Computed values

At the HSE03 level, Sc2GaN3 [P-6m2, no. 187] (P3m1 ordered phase, 33% dissimilar pairs) shows a calculated band gap of 1.76 eV. At the LDA level, Ru4GeSi3 [R3, no. 146] (remark: doubtful: it includes the strain energy of another functional's geometry) shows a formation energy of -0.56 eV/atom. According to PBE, a sheet of BiSbSe3 has a calculated smallest direct gap of 1.095 eV. At the LDA level, an atomically thin sheet of Ge4SSeTe2 (remark: doubtful) shows an electron affinity of 4.04 eV. According to vdW-DF-cx, SnSiGe2 [P-4m2, no. 115] has a volume of 25.6 Å³/atom. At the r²SCAN level, orthorhombic NiSi [Pnma, no. 62] (-1% isotropic strain within the (001) plane) shows a density of states within about 0.2 eV of the Fermi level of 0.246 states/eV per atom, an energy relative to the unstrained cell of 2.620 meV/atom and a mean in-plane stress, positive in tension of -3.610 GPa. According to PET-OMAD-S (machine-learned potential), TlGaBi2 [P4/mmm] has a shear modulus (Hill average) of 9.56 GPa, a Young's modulus (Hill average) of 26.78 GPa, an elastic constant C11 of 57.34 GPa, an elastic constant C12 of 48.00 GPa, an elastic constant C13 of 39.97 GPa and an elastic constant C33 of 45.97 GPa. According to PET-MAD-S 1.6 (machine-learned potential), Ni2Ge [P63/mmc] (-2% biaxial strain in the (0001) plane) has an energy relative to the unstrained cell of 12.78 meV/atom and a mean in-plane stress, positive in tension of -9.079 GPa.